Computed values

trigonal SrSbAsO6 (#149) by HSE -> calculated maximum bandgap in the neighbourhood of the Fermi energy 5.052 eV, calculated occupied-unoccupied gap 5.052 eV
La3Ni7Cu2 (C2/m), (100) surface, 12.3 Å film by SevenNet-0 (machine-learned potential) -> E_surf 1.2 J/m2
Ba3As2Sb (P-62m) by r²SCAN -> cell volume per atom 39 Å³ per atom
(100) orthorhombic PdAg3 surface (#59), 11.6 Å thick film by EAM (force field) -> E_surf 1.0 J/m2